We ran r2SCAN+rVV10 on the reaction Ta(NMe2)5 → C10H29N5Ta* + H* (by C-H scission; Ta(NMe2)5 = pentakis(dimethylamido)tantalum) at a full inhibitor layer of (dimethylamino)trimethylsilane (bound by SiMe3(NMe2) → SiC5H14N* + ½ H2; 1.9 per nm²) on bare Ru(0001) (1.57 nm² cell) (remark: not checked against measurements; an unconfirmed saddle; the inhibitors move aside, over an unknown barrier) and found that its transition-state energy relative to the separated reactants is -0.01 eV, its activation energy from the adsorbed state is 0.63 eV and its change in transition-state energy on inhibition, inhibited minus uninhibited, most favourable site on each surface is 2.13 eV.
We ran r2SCAN-D4//ωB97X-D3(BJ) on the gas-phase dissociative ionization e⁻ + Mo(OMe) → Mo⁺ + OCH3 + 2 e⁻ (remark: not checked against measurements) and found that its reaction threshold energy from thermochemistry at 0 K is 10.40 eV.
When the isolated neutral Li–Ru diatomic system (zero of energy at infinitely separated atoms, lowest electronic state obtained) is calculated with scalar-relativistic ωB97M-V (remark: not checked against measurements), the pair potential V(r) at r = 1.4 Å is 3.101 eV, the pair potential V(r) at r = 1.5 Å is 1.888 eV, the pair potential V(r) at r = 1.6 Å is 0.956 eV, the pair potential V(r) at r = 1.8 Å is -0.269 eV and the pair potential V(r) at r = 2 Å is -1.048 eV.
We ran ωB97M-V/SMD//B3LYP-D4 with no outer waters on the aqueous [Co(C₆H₄N₃)(H₂O)₅]⁺ ion (octahedral, quartet, ligand bound by 1 ring N; ligand, in any protonation state: benzotriazole) and found that its highest occupied molecular orbital (HOMO) energy is -8.553 eV, its lowest unoccupied MO energy (orbital may be spatially diffuse) is 0.504 eV, its Gibbs energy of solvation in a continuum solvent is -322.7 kJ mol⁻¹ and its μ (center-of-mass origin) is 13.98 D.
We ran r2SCAN+rVV10//rev-vdW-DF2 on dissociation of adsorbed SiI₃OCH(CH₃)₂ into SiI₂OCH(CH₃)₂* and I* on Si-terminated C54 TiSi₂(111) (remark: not checked against measurements) and found that its energy of reaction with all species adsorbed separately is -1.21 eV.
When the reaction Ru(tmm)(CO)3 → Ru(tmm)(CO)2* + CO* (Ru(tmm)(CO)3 = tricarbonyl(trimethylenemethane)ruthenium) at a full inhibitor layer of (dimethylamino)trimethylsilane (bound by SiMe3(NMe2) → SiC5H14N* + ½ H2; 0.9 per nm²) on bare NiSi(010), in the setting Pnma, whose b is the shortest axis (1.13 nm² cell) is calculated with optB88-vdW//r2SCAN+rVV10 (remark: not checked against measurements; the slab has a lower form), the transition-state energy relative to the separated reactants is -0.67 eV, the activation energy from the adsorbed state is 0.18 eV, the change in transition-state energy on inhibition, inhibited minus uninhibited, most favourable site on each surface is 0.46 eV and the ΔE, separated reactants → adsorbed products is -1.72 eV.
When the reaction C3H8(g) → CH(CH3)2* + H* (dissociative adsorption; CH(CH3)2 goes to the Al rest atom and H to the Al adatom) at an adatom and the nearest rest atom (bare Al and bare Al) on AlN (0001) surface, 2×2, Al adatoms, otherwise adsorbate-free (lateral cell area of 1.00 nm²) is calculated with r2SCAN+rVV10, the zero-point energy correction to the activation energy from the adsorbed state is -0.20 eV, the ZPE correction to the transition state energy, referenced to the separated reactants is -0.19 eV, the zero-point correction to E_ads before reaction is 0.01 eV and the ZPE correction to the reaction energy, separated reactants → product is -0.09 eV.
We ran HSE06 on r2SCAN geometries on a Zn atom (bonded to 4 O; 3.42 Å from the defect) at an O vacancy (charge +2; the missing O was bonded to 3 In and 1 Zn; nearest metals In at 2.4 Å, In at 2.4 Å, In at 2.4 Å, Zn at 2.9 Å and In at 3.2 Å) in amorphous mixed oxide of indium, gallium and zinc in the atomic proportions 3:1:2 (remark: such values missed their lab check; a learned potential made the glass) and found that its C_Q(⁶⁷Zn) is 34.3 MHz.